DFT results

PH(ads) on the mixed Ni–Si termination of NiSi(010) (unit cell edges b < a < c) by rev-vdW-DF2 -> shortest P-Si distance (adsorbate P, surface Si) 2.24 Å, shortest P-Ni distance (adsorbate P, surface Ni) 2.27 Å, adsorbate P–H bond length 1.43 Å
PH₃ on Si-terminated NiSi₂(111) by rev-vdW-DF2 -> shortest P-Si distance (adsorbate P, surface Si) 2.33 Å, adsorbate P–H bond length 1.42 Å